- gas-phase ion-pair formation e⁻ + Ge(OH)(iPr-amd) → Ge(OH)⁺ + iPr-amd⁻ + e⁻, iPr-amd: N,N'-diisopropylacetamidinato: B2GP-PLYP-D3(BJ)//ωB97X-D3(BJ) (remark: not checked against measurements) thermochemical reaction threshold ΔE(0 K) 8.76 eV
- reactant complex of the gas-phase protolysis ScCp3 + CH3OH → Sc(CH3O)Cp2 + CpH, in the singlet electronic state: PW6B95-D3(BJ)//ωB97X-D3(BJ) (remark: not checked against measurements) ΔH_298 with respect to the isolated reactants -49.8 kJ/mol
- reaction Cu(cyclo[CCH2CH2CHCHCH2CH2CH])* → Cu* + cyclo[CCH2CH2CHCHCH2CH2CH]* on Al/Cu-terminated θ-CuAl2(101): rev-vdW-DF2 (remark: the saddle has no imaginary mode on a rigid slab; the saddle is mainly another motion than the bond's breaking) dTS(Cu-C), breaking bond 2.11 Å, total net Bader charge of the adsorbed species in the TS geometry -0.89 e, ZPE correction to the forward barrier 0.00 eV
- amorphous In-Ga-O with In:Ga = 3:1, O vacancy with one H 3.2 Å away (charge 0; as H on metal; the missing O was bonded to 4 In; the metals nearest to the vacant site are In at 1.9 Å, In at 2.0 Å, In at 2.4 Å, In at 3.8 Å and In at 3.8 Å): HSE06 on r2SCAN geometries (remark: not checked against measurements; a learned potential made the glass; it may ionize in a larger cell; this form is never the stable one in HSE06) square root of the second central moment of the full EPR spectrum due to In, Ga and H hyperfine interactions 462.7 mT, overall ESR hyperfine broadening from In, Ga and H nuclei (standard deviation σ, single dominant nucleus excluded) 62.8 mT, unpaired-spin participation ratio relative to the cell size (about 180 atoms) 0.042
- amorphous In-Ga-Zn oxide (In:Ga:Zn = 1:4:1), O atom (bonded to 3 Ga; 3.65 Å from the defect) (the higher in coupling of 2 such) at an O vacancy holding two H (charge +2; as one H on metal and a hydroxyl; the missing O was bonded to 2 Ga and 1 Zn; nearest metals Ga at 1.9 Å, Ga at 2.2 Å, Zn at 2.6 Å, Ga at 3.0 Å and Ga at 3.6 Å): r2SCAN meta-GGA (remark: such values missed their lab check; a learned potential made the glass) ¹⁷O C_Q 6.21 MHz, quadrupole asymmetry parameter η 0.26
- alpha-quartz SiO2 (P3221), Hf on Si's site next to N on O's site, charge +1, spin 1, about C1 symmetry, nucleus: Si with 3 O at 1.59 to 1.60 Å and 1 N at 1.81 Å, 1.81 Å from the atom with the most spin: HSE06 hybrid DFT (remark: the isotropic part lacks core polarization) ²⁹Si isotropic hyperfine coupling constant 28.8 MHz, A_dip(²⁹Si) (A∥ = A_iso + 2A_dip) -0.88 MHz
- hexagonal La2O3 (P-3m1), Al on La's site next to Ge on La's site, charge -3: r2SCAN meta-GGA (remark: such values missed their lab check, which had only other elements) initial-state shift in La 3d core-electron binding energy (ΔCEBE) from its perfect-crystal value, for a single atom 4.9 Å from the defect center -0.49 eV, initial-state shift in La 3d core-electron binding energy (ΔCEBE) from its perfect-crystal value, for a single atom 5.0 Å from the defect center -0.27 eV
- reactant-side complex (gas-phase protolysis, InCl3 + PH3 → In(PH2)Cl2 + HCl), in the singlet electronic state: ωB97X-D3(BJ) In-Cl bond length (bond that breaks during the reaction) 2.32 Å, MBO(In–Cl) for the bond broken during the reaction 0.97, H-P bond length (bond that breaks during the reaction) 1.41 Å, MBO(H–P) for the bond broken during the reaction 0.96, In-P bond distance (bond that forms during the reaction) 2.64 Å, Mayer bond order of the new In–P bond made by the reaction 0.45
- CH adlayer on Al-terminated Ni2Al3(10-11), slab area 1.21 × 10⁻¹⁴ cm² per cell: r2SCAN+rVV10//rev-vdW-DF2 (remark: not checked against measurements) mean formation energy per adsorbate at 0.8 per nm², against CH4(g) and H2(g) 0.00 eV, mean formation energy per adsorbate at 4.1 per nm², against CH4(g) and H2(g) 0.14 eV, mean formation energy per adsorbate at 5.0 per nm², against CH4(g) and H2(g) 0.39 eV, mean formation energy per adsorbate at 5.8 per nm², against CH4(g) and H2(g) 0.56 eV, mean formation energy per adsorbate at 8.3 per nm², against CH4(g) and H2(g) 0.93 eV
- amorphous phase of In-Ga-Zn-O with 5:1:3 cation stoichiometry, Ga atom (bonded to 5 O at 1.82 to 2.19 Å), quenched sample no. 6, free of defects: HSE06 on r2SCAN geometries (remark: such values missed their lab check; a learned potential made the glass) gallium-71 quadrupolar coupling C_Q 10.9 MHz
- AlI4* → AlI3* + I* over the clean Al-terminated D023-ZrAl3(110) surface: harmonic transition-state theory on rev-vdW-DF2 (remark: this method missed its lab check on barriers; no saddle, as the path falls straight to the products) log₁₀ of the forward rate constant kf (s⁻¹) at 200 °C 12.3, log₁₀ of the forward rate constant kf (s⁻¹) at 300 °C 12.4, log₁₀ of the forward rate constant kf (s⁻¹) at 400 °C 12.4, 300 °C reverse rate constant per site at unit coverages, log10(k/s⁻¹) 0.4
- the reaction SiH3N(CH3)2* → SiH2N(CH3)2* + H* on Si-terminated IrSi(011) (axes b < a < c) precovered with 3.8 N(CH3)2 per nm², 1.57 nm² cell: optB88-vdW//rev-vdW-DF2 (remark: the same calculation in rev-vdW-DF2 missed its lab check on clean surfaces' barriers; the layer rearranges into a higher form than its reference, and a lower one may exist; any barrier to entering the layer is left out) saddle-point energy with respect to the gaseous reactant -0.31 eV
- amorphous Ta2O5 with 4.7 OH per nm², reaction O-H* + O-AlMe2* → (O)2AlMe* + CH4 (later ligand exchange; following O-H* + AlMe3 → O-AlMe2* + CH4; the grafted Al is bonded to one O and one OH of the surface), 1.27 nm² cell: rev-vdW-DF2//r2SCAN+rVV10 (remark: r2SCAN+rVV10 missed its lab check on barriers; one patch of a glass that a learned potential made) reaction barrier 0.95 eV, ΔE‡_rev (adsorbed products) 1.27 eV
- Ge(OH)3-OH(aq) hydrolysis via Ge–O scission, neat H₂O, associative path, 3 added explicit H₂O: ωB97M-V/C-PCM//B3LYP-D4 (remark: this method missed its lab check) activation free energy at 25 °C (largest rise from the reactants or any earlier minimum) 65.7 kJ/mol, log10 of the per-bond transition state theory rate in s⁻¹ at 25 °C in pure H2O 1.3
- amorphous In-Ga-Zn oxide (In:Ga:Zn = 2:1:1), O atom (of those within 4 Å) whose 1s level changes most at an O vacancy (charge +2): r2SCAN with a full core hole (remark: such values missed their lab check; a learned potential made the glass; some sites aren't minima in HSE06; some sites include a lasting rearrangement of the glass) O K-edge onset shift relative to the same atom without the defect, averaged over the 3 sites bonded to 2 In and 2 Zn -0.27 eV, O K-edge onset shift relative to the same atom without the defect, averaged over the 3 sites bonded to 3 In and 1 Ga -0.13 eV, O K-edge XAS onset shift versus the same atom in the defect-free cell, averaged over 6 sites with 1 In, 1 Ga and 1 Zn neighbours -0.06 eV, O K-edge absorption centroid shift relative to the same atom without the defect, averaged over 34 sites -0.08 eV, lowest value over 34 sites of the oxygen K-edge X-ray absorption centroid shift, referenced to the same atom without the defect -0.51 eV, maximum signed shift among 34 sites of the O K-edge NEXAFS centroid from that of the same atom in the defect-free cell 0.57 eV
- N1 Ta1 (P-62m), nickel substituting for nitrogen, Δμi ≤ 0 and vacancy E_f ≥ 0 as the only bounds on the rich limits, no limits from other compounds: PBEsol on r2SCAN geometries (remark: not checked against measurements; may not be converged with the cell's size) solution energy of Ni under Ta-rich conditions, relative to bulk Ni 3.64 eV, solution energy of Ni under N-rich conditions, relative to bulk Ni 6.33 eV